Computed values

## Ba₂TlIO₆ [#148]
DFT (PBEsol) results
ε(0): 20

## KH4WNS4 [I-4]
r2SCAN+rVV10 results
calculated smallest direct gap: 2.218 eV

## Nb₃CrC₄ [#221]
DFT (PBEsol) results
remark: without LO-TO splitting
top zone-centre optical mode: 630 cm⁻¹

## Mo3Cu2Al3 [P3m1]
DFT (PBEsol) results
bulk elastic modulus: 151 GPa